| Formula | Method | Remark | Activation energy from the adsorbed reactant [eV] |
|---|---|---|---|
| elementary step CH₂CC* + * → CHCC* + H* on Ru(0001) | r2SCAN+rVV10//rev-vdW-DF2 | the same calculation in rev-vdW-DF2 missed its lab check | 0.67 |